* (11-20) CSi3 surface (space group No. 156), 6.8 Å thick: GGA-PBE γ_surf 0.63 J m⁻²
* SnGe (space group No. 166): GGA-PBE enthalpy of formation 0.02 eV atom⁻¹
* Ti4HfN5 (space group No. 166), H(i)^{×}, 40-atom simulation cell: r²SCAN near-Fermi-level density of states (DOS, window half-width ≈ 0.4 eV) 0.372 states/eV per atom
* Pb8Se3STe4 (space group No. 139): GGA-PBEsol bulk modulus 49 GPa